Task: estimate the HSE06 on r2SCAN geometries result for an In atom (bonded to 6 O at 2.12 to 2.26 Å) in amorphous In-Ga oxide (In:Ga = 3:1) (defect-free, quenched sample 8) (remark: such values missed their lab check, which had only other elements; a learned potential made the glass).
Answer: QCC C_Q for In-115 162 MHz

Q: What does HSE06 on r2SCAN geometries give for an In atom (bonded to 6 O at 2.05 to 2.56 Å) in amorphous In-Ga oxide (In:Ga = 2:1) (defect-free, quenched sample 5) (remark: such values missed their lab check, which had only other elements; a learned potential made the glass)?
A: The QCC C_Q for In-115 is 261 MHz.

Q: What does LAK on r2SCAN geometries give for an In atom (with a share of the trapped electrons; neighbours O at 2.09, 2.18, 2.19 and 2.33 Å; nearest metal Ga at 2.96 Å; 1.95 Å from the defect) at an O vacancy (charge 0; the missing O was bonded to 3 In and 1 Ga; nearest metals Ga at 1.8 Å, In at 2.0 Å, In at 2.0 Å, In at 2.8 Å and In at 3.6 Å) in amorphous In-Ga-O with In:Ga = 1:2 (remark: such values missed their lab check, which had only other elements; a learned potential made the glass)?
A: The QCC C_Q for In-115 is 201 MHz and the EFG asymmetry parameter η is 0.89.

Q: What does r2SCAN give for an In atom (bonded to 6 O at 2.12 to 2.27 Å) in a-In–Ga–Zn–O with cation ratio In:Ga:Zn = 10:1:1 (non-defective cell, melt-quench realization 7) (remark: such values missed their lab check, which had only other elements; a learned potential made the glass)?
A: The QCC C_Q for In-115 is -166 MHz and the EFG asymmetry parameter η is 0.55.